We ran r2SCAN+rVV10 on a rearranged model of F-containing a-Al₂O₃ with O replaced at an areal density of 5.4 nm⁻² by 2 F per O (A = 1.11 nm² per surface cell) (remark: a rebuilt layer, which a real surface needn't reach; one patch of a glass that a learned potential made) and found that its mean Bader charge before the modification (lifted surface Al bonded to 1 F of the added atoms) is 2.62 e, its mean Bader charge after the modification (lifted surface Al bonded to 1 F of the added atoms) is 2.63 e, its mean length of the intact back bonds to F, O before the modification (lifted surface Al bonded to 1 F of the added atoms) is 1.851 Å and its mean length of the intact back bonds to F, O after the modification (lifted surface Al bonded to 1 F of the added atoms) is 1.826 Å.